Crystal & Space group & System & Theory & Remark & Result \\
\hline
WCo & P4/mmm & - & r2SCAN meta-GGA & - & density of states N(E) averaged over approximately E_F ± 0.2 eV 0.509 states/eV per atom; average Fermi velocity 6.000 10⁵ m/s \\
ordered Hf₀.₅Zr₁.₅Zn & P4mm & - & r2SCAN meta-GGA & - & density of states N(E) averaged over approximately E_F ± 0.2 eV 0.838 states/eV per atom \\
Ga₄V₂Zn & I4/mmm & - & HSE06 hybrid DFT & - & density of states N(E) averaged over approximately E_F ± 0.2 eV 0.354 states/eV per atom \\
Hf2Mo & C2/m & - & DFT (PBEsol) & doubtful: it relaxed to a cell whose proportions differ from the given one's by over 8% & density of states N(E) averaged over approximately E_F ± 0.2 eV 1.414 states/eV per atom; average Fermi velocity 3.267 10⁵ m/s; Drude plasma energy ħω_p averaged over directions 5.297 eV; basal-plane Drude plasma energy ħω_p 5.741 eV; unscreened plasma frequency along c 4.275 eV; direction-averaged ρλ 7.042 10⁻¹⁶ Ω m² \\
PdSiTe & F-43m & on the lattice of PdGeTe & DFT (PBEsol) & - & density of states N(E) averaged over approximately E_F ± 0.2 eV 0.235 states/eV per atom; average Fermi velocity 4.844 10⁵ m/s; Drude plasma energy ħω_p averaged over directions 2.332 eV; direction-averaged ρλ 48.33 10⁻¹⁶ Ω m² \\
CrPt₄V & Pmmm & [010] axis strained uniaxially by -1.5% & AM05 & - & density of states N(E) averaged over approximately E_F ± 0.2 eV 0.872 states/eV per atom; spin polarisation near the Fermi level 18.07 %; maximum site-projected spin moment 1.645 μ_B \\
CaCuPtSi₂ & I-4m2 & biaxial ε_∥ = +1.2%, (001) plane & DFT (PBEsol) & - & density of states N(E) averaged over approximately E_F ± 0.2 eV 0.438 states/eV per atom; ΔE vs. the undeformed cell 2.221 meV/atom; mean biaxial stress (tension positive) 1.821 GPa \\
CoHf₄Si & I422 & lattice parameters set to Ta₄CoSi values & HSE06 hybrid DFT & - & density of states N(E) averaged over approximately E_F ± 0.2 eV 0.600 states/eV per atom \\